* Fe2Ni (C2/m, No. 12): MEAM (force field) highest Gamma-point phonon wavenumber of the calculated cell 277.2 cm^-1
* ordered Sn0.5Ge0.125Si0.375 (R3m, No. 160), +4.5% shear strain between [1-100] and [0001]: SevenNet-l3i5 (machine-learned potential) strain energy per atom 1.972 meV/atom, shear stress 0.489 GPa
* TiPt2 (Immm, No. 71): TM enthalpy of formation -0.86 eV/atom
* hexagonal InGaO3: GGA-PBEsol bulk modulus 186 GPa
* BeMg3Se2Te2 (Pmm2, No. 25): HSE calculated bandgap 2.87 eV
* Cu2Ga2Se3S (C2), at 1 GPa: HSE longest S bond length in the first coordination shell 2.309 Å, relative volume variation -1.403 %
* BeAl2Te4 (I-4, No. 82): GGA-PBEsol lowest ω_opt(Γ) (< 0 if imaginary) 69.01 cm^-1, ⟨ε∞⟩ 8.427, average κL at 300 K 6.867 W/m-K, κL (⊥ c, 300 K) 6.977 W/m-K, c-axis component of the lattice thermal conductivity tensor at 300 K 6.646 W/m-K, mean κ_lat of the monoisotopic crystal at T = 300 K 7.316 W/m-K
* strontium carbonate (SrCO3) (Imm2, No. 44), on the lattice of BaCO3: HSE calculated direct band gap 5.853 eV
* HfZrN2O (I4mm, No. 107): GGA-PBEsol lowest ω_opt(Γ) (< 0 if imaginary) 168.8 cm^-1
* Ge5SSe2Te2 (R3m, No. 160), +2% biaxial strain in the (0001) plane, other dimensions held: GGA-PBEsol (remark: without LO-TO splitting) highest phonon wavenumber at q = 0 (without LO–TO splitting) 218 cm^-1
* Ti4C3O (Cmmm, No. 65): GGA-PBEsol enthalpy of formation -1.43 eV/atom
* Rb2NaMgF6 (Fm-3m, No. 225): PET-MAD-S 1.6 (machine-learned potential) (remark: without LO-TO splitting) highest phonon wavenumber at q = 0 (without LO–TO splitting) 431 cm^-1
* MgLaCd2 (Fm-3m, No. 225): r²SCAN crystal density 6.304 g/cm3, mean nearest-neighbor separation 3.214 Å, unit cell dimension a 7.422 Å, mean distance between the cadmium site and the 10 closest atoms 3.313 Å
* InGa3Te3Se (P3m1, No. 156), +1.5% biaxial strain in the (0001) plane: rVV10 strain energy per atom 2.889 meV/atom, ⟨σ∥⟩ (tension positive) 0.998 GPa
* Mo4Pt3Ag (Cmm2, No. 35): EAM (force field) (remark: without LO-TO splitting) highest phonon wavenumber at q = 0 (without LO–TO splitting) 197 cm^-1
* Al4NPAs2 (Pm, No. 6): GFN1-xTB (tight binding) bulk modulus 70 GPa
* SrCaBiSbO6 (R3, No. 146): GGA-PBEsol enthalpy of formation -2.10 eV/atom
* molybdenum monocarbide (MoC) (P21/m, No. 11): PBEsol+DMFT maximum PM-phase persistent d-shell moment 0.037 μB, maximum instantaneous local moment of a d shell 1.719 μB, quasiparticle mass enhancement factor m*/mb 1.075
* Sc3NiCu2 (Cmmm): r2SCAN+rVV10 mean atomic volume 16.3 Å³/atom
* SrZn2F6 (P-31m, No. 162): r²SCAN enthalpy of formation -3.13 eV/atom
* TaWTiC3 (R3, No. 146): r2SCAN+SOC enthalpy of formation -0.21 eV/atom
* Mg2CdZn3Te6 (P3m1): PET-OMat-S (machine-learned potential) (remark: without LO-TO splitting) highest phonon wavenumber at q = 0 (without LO–TO splitting) 278 cm^-1
* Pb4CdS3Se2 (I4mm): GGA-PBEsol elastic modulus C44 12.49 GPa, Poisson's ratio (Voigt–Reuss–Hill average) 0.299, aggregate compressional wave velocity VP 3.439 km/s, polycrystalline transverse sound velocity 1.841 km/s, Debye temperature derived from elastic moduli 207.5 K
* CaAg2SnSe4 (I-4): GGA-PBEsol bulk modulus 47 GPa